Simulation summary

crystal; case; method; remark; result
gas-phase dissociative ionization e⁻ + Si(NMe2)3(OEt) → Si(NMe2)2(OEt) + NMe2⁺ + 2 e⁻; -; B2GP-PLYP-D3(BJ)//ωB97X-D3(BJ); "not checked against measurements; a ground state's spin is unsure; the ion is taken intact, though it has a lower isomer"; thermochemical threshold energy at 0 K 13.08 eV
Mg/Zr co-substituted wurtzite AlN with cation-site fractions of 8.33% Mg and 8.33% Zr; (0001) layer biaxially strained by -2%, one quasi-random Al40Mg4Zr4N48 structure, one polar domain; r²SCAN; the same calculation in r2SCAN+rVV10 missed its lab check; piezoelectric constant d33,f of a clamped film (along its normal) 4.02 pm/V